Computed values

a learned potential run on H₂RhSr₂ in I4/mmm finished: energy difference E(lowest other structure found) − E(crystal) with both relaxed by an ML potential instead of DFT = -48 meV/atom
r2SCAN+rVV10 run on AsCu₄Li in Cmcm finished: energy relative to competing phases = 30 meV/atom, density of states at the Fermi level = 0.34 per eV per atom
r2SCAN run on BeK₂Sb₂Sn in P6̄m2 finished: calculated band gap = 1.22 eV
r2SCAN+rVV10 run on AlBr₄K in I4₁/a finished: formation energy per atom = -1.55 eV/atom